PET-OMat-S (machine-learned potential) run on orthorhombic TiMoN2 in Pmm2, +2% biaxial (100) strain at constant perpendicular cell length finished: energy relative to the unstrained cell = 17.82 meV/atom, mean in-plane stress, positive in tension = 13.67 GPa
PET-MAD-S 1.6 (machine-learned potential) run on cubic CsPbBr3 in Pm-3m, biaxial ε_∥ = +1.5%, (001) plane finished: energy relative to the unstrained cell = 2.831 meV/atom, mean in-plane stress, positive in tension = 0.705 GPa
DFT-PBEsol run on monoclinic ordered Si0.5Ge0.5 in Pm, under uniaxial strain of -1% in the [001] direction finished: energy relative to the unstrained cell = 0.977 meV/atom, uniaxial stress, positive in tension = -1.409 GPa
PET-MAD-S 1.6 (machine-learned potential) run on B2 RuSi, under uniaxial strain of -3% in the [110] direction finished: energy relative to the unstrained cell = 11.49 meV/atom, uniaxial stress, positive in tension = -10.04 GPa
PBE+D3(BJ) run on monoclinic HfSnS2Se2 in P2/m, +3% biaxial (100) strain at constant perpendicular cell length finished: energy relative to the unstrained cell = 16.49 meV/atom, mean in-plane stress, positive in tension = 3.602 GPa
PBE+D3(BJ) run on trigonal ordered Zr0.5Ti0.5SSe in P3m1, -3% biaxial (0001) strain at constant perpendicular cell length finished: energy relative to the unstrained cell = 19.13 meV/atom, mean in-plane stress, positive in tension = -4.567 GPa
DFT-PBEsol run on C14 ScFe2 in P63/mmc, -3% biaxial strain in the (10-10) plane (remark: doubtful) finished: energy relative to the unstrained cell = 21.27 meV/atom
DFT-PBEsol run on rhombohedral ordered RuGe0.75Si0.25 in R3, biaxial ε_∥ = -2.25%, (0001) plane finished: energy relative to the unstrained cell = 19.65 meV/atom, mean in-plane stress, positive in tension = -10.05 GPa
EAM (force field) run on orthorhombic CuFeCoAu in Pmm2, biaxial ε_∥ = -0.8%, (001) plane finished: energy relative to the unstrained cell = 0.406 meV/atom, mean in-plane stress, positive in tension = -0.612 GPa
DFT-PBE run on orthorhombic Ca2SnO4 in Pbam, under uniaxial strain of -1.5% in the [001] direction finished: energy relative to the unstrained cell = 1.902 meV/atom, uniaxial stress, positive in tension = -3.047 GPa
DFT-PBE run on fluorite CdF2, biaxial ε_∥ = -3.6%, (001) plane finished: energy relative to the unstrained cell = 21.02 meV/atom, mean in-plane stress, positive in tension = -7.044 GPa
PET-OMAD-S (machine-learned potential) run on monoclinic TaWMo2 in P2/m, biaxial ε_∥ = +1%, (001) plane finished: energy relative to the unstrained cell = 3.370 meV/atom, mean in-plane stress, positive in tension = 3.357 GPa